Calculated properties

DFT-r2SCAN predicts that a (0 0 1)-oriented surface of orthorhombic neodymium cobaltite (ISPIN = 1) has a γ_surf of 1.70 J/m2.
DFT-r2SCAN predicts that a (2 1 0)-oriented surface of tantalum cobalt boride TaCoB2 (space group Pnma) (ISPIN = 1) has a γ_surf of 2.88 J/m2.
DFT-r2SCAN predicts that a (11-21)-oriented surface of RbAg3Al2 intermetallic (space group P6/mmm) (remark: perhaps lowered by a distortion) has a γ_surf of 0.51 J/m2.
DFT-r2SCAN gives a (0 1 0)-oriented surface of orthorhombic barium metaniobate (space group C222_1) a γ_surf of 1.00 J/m2.
r²SCAN+rVV10 predicts that a (0 0 1)-oriented surface of CsPdBi intermetallic (space group P2_1/m) has a γ_surf of 0.13 J/m2.
DFT-r2SCAN gives a (0 1 0)-oriented surface of LaAu2Al3 intermetallic (space group C2/m) a γ_surf of 1.26 J/m2.
DFT-r2SCAN predicts that a (1 0 5)-oriented surface of Zr3GeO8 (space group I-42m) has a γ_surf of 1.57 J/m2.
DFT-r2SCAN predicts that a (1 3 0)-oriented surface of hafnium platinum nitride Hf3PtN (space group Cmcm) has a γ_surf of 1.93 J/m2.
DFT-r2SCAN predicts that the (111) surface of Ti3InB (space group Pm-3m) has a γ_surf of 2.36 J/m2.
DFT-r2SCAN gives a (0 1 0)-oriented surface of monazite-type calcium selenate (space group P2_1/c) a γ_surf of 0.38 J/m2.
r²SCAN+rVV10 gives a (1 0 3)-oriented surface of Sr2AlSbO6 (space group I4/m) a γ_surf of 1.74 J/m2.
r²SCAN+rVV10 gives the (10-10) surface of CaAu6Bi2 (space group P3m1) a γ_surf of 1.02 J/m2.
DFT-r2SCAN gives a (0 1 0)-oriented surface of lithium strontium iron nitride LiSr2Fe2N3 (space group C2/c) a γ_surf of 1.15 J/m2.
DFT-r2SCAN gives a (2 2 1)-oriented surface of A15 triniobium aluminide (space group Pm-3n) a γ_surf of 2.22 J/m2.
DFT-r2SCAN gives a (0 1 1)-oriented surface of orthorhombic dicalcium germanide a γ_surf of 0.79 J/m2.
DFT-r2SCAN gives a (3 1 0)-oriented surface of tantalum (space group Im-3m) a γ_surf of 2.75 J/m2. As measured, Ta (Im-3m) has a mean surface energy of 2.5 J/m² (at the melting point).
DFT-r2SCAN predicts that a (0 1 0)-oriented surface of calcium zirconium oxide Ca4Zr3O10 (space group Pbca) has a γ_surf of 1.28 J/m2.
DFT-r2SCAN gives a (2 1 0)-oriented surface of strontium calcium oxide SrCa3O4 (space group Pm-3m) a γ_surf of 1.10 J/m2.
DFT-r2SCAN gives a (1 1 0)-oriented surface of LaMg4Ag2 intermetallic (space group I4/mmm) a γ_surf of 0.71 J/m2.
DFT-r2SCAN gives a (0 0 1)-oriented surface of strontium metaborate (space group Pbcn) a γ_surf of 0.38 J/m2.
DFT-r2SCAN gives a (0 1 1)-oriented surface of K6Si10O23 (space group Amm2) (remark: may be polar) a γ_surf of 1.49 J/m2.
DFT-r2SCAN predicts that a (1 1 0)-oriented surface of yttrium zirconium oxide Y3ZrO (space group Pm-3m) (remark: perhaps lowered by a distortion) has a γ_surf of 1.24 J/m2.
r²SCAN+rVV10 gives a (1 7 0)-oriented surface of LaPdCd2 intermetallic (space group Cmcm) a γ_surf of 1.27 J/m2.
r²SCAN+rVV10 predicts that a (2 0 -1)-oriented surface of Na4Sn2Bi5 intermetallic (space group P2/m) has a γ_surf of 0.44 J/m2.